DFT results

Compound  Case  Functional  Remark  Result
N-terminated diamond (111)–ScNi interface  -  r2SCAN with HSE06 band edges  this method failed its lab check  electron barrier 3.95 eV; hole barrier 1.35 eV
monolayer bismuth oxybromide stacked on monolayer In2Se3-tet  -  r2SCAN+rVV10 with HSE06 band edges  -  electron barrier from the lower sheet into the upper -0.888 eV
orthorhombic TlAgTe (101) grown on MoSi2-type OsAl₂ (101)  -  r2SCAN+rVV10  -  work of separation 1.52 J/m²; shortest distance across 2.64 Å; interface dipole -0.79 eV
germanium (111)–V₂Ga₅ interface  -  DFT (r2SCAN)  -  interface energy 1.05 J/m²
tetragonal titanium aluminide (101) grown on tetragonal SrCu₂O₂ (100)  -  r2SCAN+rVV10  -  shortest distance across 1.88 Å; interface dipole 1.56 eV
gallium antimonide (110)–LaPt₅ interface  -  r2SCAN with HSE06 band edges  this method failed its lab check  electron barrier 0.44 eV; hole barrier 0.10 eV
Bi(0001) on PdSi(111) (MnP structure)  -  r2SCAN+rVV10  -  work of separation 1.01 J/m²; contact angle 0 degrees; spacing 1.88 Å
titanium diselenide–single-layer tin disulfide interface  -  r2SCAN+rVV10  -  unrelaxed work of separation 0.245 J/m²; spacing 3.309 Å; work function of the contact 5.520 eV; change of vacuum level on adding the sheet -0.061 eV
rhombohedral barium titanate (112̄0) grown on tetragonal barium orthostannate (001)  -  r2SCAN+rVV10  -  work of separation 0.54 J/m²; shortest distance across 2.67 Å; interface dipole 1.02 eV
amorphous-SiO₂/mostly crystalline HfO₂ interface with an oxide layer of Lu and Be in a 75:25 ratio  -  r2SCAN with HSE06's opening  a learned potential made the glass  computed slab gap 5.041 eV
niobium (110)–single-layer tin disulfide interface  -  r2SCAN+rVV10  the sheet didn't stay whole  unrelaxed work of separation 8.414 J/m²; spacing 1.731 Å; work function of the contact 4.678 eV; change of vacuum level on adding the sheet 1.520 eV
cubic cesium hexachloroplatinate (110) grown on trigonal SrMg₂As₂ (101̄1)  -  r2SCAN+rVV10  -  work of separation 0.42 J/m²; shortest distance across 2.33 Å; interface dipole 1.10 eV
I41/amd Mo2N(100) on Im-3m Ta(110)  -  r2SCAN+rVV10  -  work of separation 4.77 J/m²; shortest distance across 2.12 Å; contact potential -0.99 eV
R-3c Fe2O3(01-12) on P63/mmc CuAlO2(11-20)  -  r2SCAN+rVV10 with HSE06 band edges  -  valence offset (film less substrate) -1.01 eV; conduction offset (film less substrate) -1.07 eV
cubic zirconia (111) grown on cubic rubidium hexachlorostannate (111)  -  r2SCAN+rVV10  -  work of separation 0.35 J/m²; shortest distance across 3.28 Å; interface dipole 0.73 eV
NbN on ZnSe(110)  -  r2SCAN with HSE06 band edges  this method failed a lab check: a barrier's change between two contacts on one III–V crystal; this method failed a lab check: a barrier's change between two nitrides or other such compounds on Si or Ge  electron barrier 1.18 eV; hole barrier 1.11 eV
tetragonal zinc silicon arsenide (110) grown on tetragonal Si₃Ge (112) [diamond structure (110)]  -  r2SCAN+rVV10  -  work of separation 2.45 J/m²; shortest distance across 2.34 Å; interface dipole -0.22 eV
PdS2 on HfSe2  -  HSE06 with r2SCAN's spin-orbit shift  -  computed lower sheet's gap 1.132 eV; computed upper sheet's gap 2.214 eV
a-Sm₀.₇B₀.₃O₁.₅/silicon gate stack  -  DFT (r2SCAN)  a learned potential made the glass; this method failed its lab check  insulator density 6.052 g/cm³; insulator's optical permittivity 3.505
largely disordered HfLa/a-ZrO₂ interface  -  r2SCAN with HSE06 band edges  a learned potential made the glass; doubtful  hole barrier 4.396 eV
Zn₃Mo/a-Al₂O₃ interface  -  DFT (r2SCAN)  a learned potential made the glass  work function of the parted electrode 4.126 eV; unrelaxed work of separation 0.910 J/m²
As substituting for Si at the HfSi₂(010)/Si(001) interface  1.69×10¹⁴ per cm²  DFT (r2SCAN)  the contact is strongly strained; an idealized interface; this method failed its lab check  energy relative to the main interface site (in place of Si, in the interior of Si) 0.67 eV; energy relative to the main interface site (in place of Si, in the seventh atomic layer of Si) 0.66 eV; energy relative to the main interface site (in place of Si, in the third atomic layer of Si) 0.47 eV; energy relative to the main interface site (in place of Si, in the first atomic layer of Si) 0.40 eV; energy relative to the main interface site (in place of Si, in the second atomic layer of HfSi2) 0.00 eV; energy relative to the main interface site (in place of Si, in the third atomic layer of HfSi2) 0.02 eV
crystalline Zr₃WC₄/a-ZrO₂ interface, interfacial oxygen 2 nm⁻²  -  DFT (r2SCAN)  a learned potential made the glass  work function of the parted electrode 4.512 eV; unrelaxed work of separation 4.030 J/m²
ReSi3 on amorphous HfSiO4  -  r2SCAN with HSE06 band edges  a learned potential made the glass; doubtful  hole barrier 4.544 eV
I41/amd Mo2N(001) on R-3m Ba3Nb2O8(0001)  -  r2SCAN+rVV10  -  shortest distance across 2.16 Å
Fm-3m NbN(100) on P63/m Si3N4(10-10)  -  r2SCAN+rVV10  -  shortest distance across 1.75 Å; interface dipole -2.82 eV
F as an interstitial at the interface of SiO2 on Si0.75Ge0.25(001)  0.83×10¹⁴ per cm²  DFT (r2SCAN)  another sort of site lies lower; includes band bending; an idealized interface; this method failed its lab check  potential step from the dopant (rise of SiO2's bands against Si0.75Ge0.25's) 0.14 eV
a-Y₀.₇Ga₀.₃O₁.₅/gallium nitride gate stack  -  dielectric-dependent PBE0  a learned potential made the glass  computed insulator gap 5.532 eV
tetragonal Sr₄As₂O (001) grown on cubic zinc selenide (110)  -  r2SCAN+rVV10  -  work of separation 0.70 J/m²; shortest distance across 2.28 Å; interface dipole -1.24 eV
rhombohedral barium hexafluorotitanate (112̄0) with a hexagonal magnesium diboride (101̄1) overlayer  -  r2SCAN+rVV10 with HSE06 band edges  this method failed a lab check: a barrier's change between two metals on one substrate  electron barrier 0.53 eV; hole barrier 6.11 eV
orthorhombic molybdenum trioxide (100) with a tantalum nitride (101̄1) (P6̄m2) overlayer  -  r2SCAN+rVV10 with HSE06 band edges  this method failed a lab check: a barrier's change between two metals on one substrate  electron barrier 0.19 eV; hole barrier 3.01 eV
hydrogen at an interfacial interstitial position in the WSi₂(110)/Si(001) contact  1.12×10¹⁴ per cm²  hybrid DFT (HSE06)  an idealized interface; the same calculation in r2SCAN failed its lab check  energy relative to the main interface site (as an interstitial, in the interior of Si) 2.11 eV; energy relative to the main interface site (as an interstitial, in the interface) 0.00 eV; energy relative to the main interface site (as an interstitial, in the interior of WSi2) 1.63 eV